## thermal ALD of Mo on Mo(110) from MoF6, then H2, doses: 10 Pa for 2 s then 100 Pa for 10 s, with 5 s purges
a mean-field microkinetic model on RPBE//rev-vdW-DF2 (worse than guessing on published processes) results
remark: this model missed its lab check; no growth of Mo; that may be false, as this functional puts deposition too far uphill
net Mo gain per ALD cycle at a substrate temperature of 100 °C: 0.00 atoms/nm²
net Mo gain per ALD cycle at a substrate temperature of 200 °C: 0.13 atoms/nm²